Ti2Pt2SeS3Te4 in P1
functional: MACE-MPA-0 (machine-learned potential)
remark: doubtful: it includes the strain energy of another functional's geometry
energy of mixing from TiPtSe2Te2 and TiPtS2Te2 in the Cm structure: -5.738 meV/atom

CsVSSe2 in P-1, (010) surface, 6.6 Å film
functional: r2SCAN+rVV10
net moment: 0.0 μB/atom

cubic ceric oxide, C dopant on an O site, 6.25% C
functional: HSE06
remark: doubtful
calculated widest gap near the Fermi level: 0.997 eV
lab value: undoped CeO2 (Fm-3m): band gap = 3.2 eV (bulk)

delta-AuSn in P6_3/mmc, Cu dopant on an Au site, 1 in 16
functional: HSEsol
density of states within about 0.4 eV of the Fermi level: 0.289 states/eV per atom

β1-Cu3Al
functional: HSE12
density of states within about 0.4 eV of the Fermi level: 0.213 states/eV per atom

Zr3Pt4Si4 in C2/m
functional: SOGGA
density of states within about 0.4 eV of the Fermi level: 0.347 states/eV per atom

BaNiO2 in Cmcm, (100) surface, 14.1 Å film
functional: r2SCAN+rVV10
electron affinity: 3.0 eV

In4Ga2Te3Se3 in Cm
functional: rVV10
volume: 32 Å³/atom

ordered AgCl0.5Br0.5 in I-42d, (110) face, 10.6 Å film
functional: MS2
ionization energy: 6.4 eV

CrAlF6 in R-3, (11-20) face, 12.4 Å film
functional: r2SCAN+rVV10
ionization energy: 8.4 eV

BaSrSnTiO6 in F-43m
functional: MACE-MPA-0 (machine-learned potential)
bulk modulus: 150 GPa

Ti3Mn5 in Im-3m
functional: PBEsol
density: 7.251 g/cm³
mean distance to the nearest neighbour: 2.496 Å
lattice constant a: 5.765 Å
mean distance from Mn to its 8 nearest neighbours: 2.496 Å

MnIr2Al4 in R-3m, (0001) face, 13.4 Å film
functional: MVS
density of states within about 0.2 eV of the Fermi level: 0.366 states/eV per atom
spin polarisation near the Fermi level: -48.01 %
largest spin moment on one atom: 3.606 μB

Cu3VSeS3 in R3m
functional: r2SCAN
density: 4.330 g/cm³
mean distance to the nearest neighbour: 2.248 Å
lattice constant a: 7.750 Å
lattice constant c: 9.219 Å
mean distance from Se to its 4 nearest neighbours: 2.400 Å
mean distance from S to its 4 nearest neighbours: 2.263 Å

HfSnO4, (001) film, about 10 Å thick (on the ordered crystal's own axes)
functional: rev-vdW-DF2
electron affinity: 4.7 eV

NbMoSi in Pnma, (001) face, 12.0 Å film
functional: HSE12s
remark: doubtful: it includes the strain energy of another functional's geometry
surface energy: 2.7 J/m2

Pd3Te, (110) film, about 14 Å thick, with Zr for the outermost Pd
functional: PBEsol
calculated band gap: 0.0 eV

ScAlTaNbO8 in Cm
functional: SevenNet-l3i5+D3(BJ) (machine-learned potential)
transverse speed of sound in a polycrystal: 3.308 km/s
elastic Debye temperature: 471.4 K

ordered Ag2Te0.5Se2.5 in I4/m, (110) face, 18.5 Å film
functional: rMS-RPBEl
remark: doubtful: it includes the strain energy of another functional's geometry
surface energy: 0.2 J/m2

V5Se4 in I4/m, Pb dopant on a vanadium site (7-fold site), 1 in 15
functional: vdW-DF2
remark: doubtful: it includes the strain energy of another functional's geometry
substitution energy: 0.4 eV

MgCd2ZnSe4 in P3m1, (11-20) face, 8.4 Å film
functional: PBEsol
calculated smallest direct gap: 1.909 eV

CuAu2Te4 in C2/m, (001) surface, 12.1 Å film
functional: PBEsol
mean distance to the nearest neighbour: 2.722 Å
distance between the film's outermost nuclei: 9.514 Å
shortest distance between two atoms: 2.650 Å

CaCu3Ir4O12 in Im-3, Fe substituting for Cu, 1 in 6
functional: optB86b-vdW
net spin moment of the cell: 0.041 μB
largest spin moment on one atom: 0.477 μB

rhombohedral divanadium trioxide, (11-20) face, 4.8 Å film
functional: HSE06
remark: doubtful
electron affinity: 4.3 eV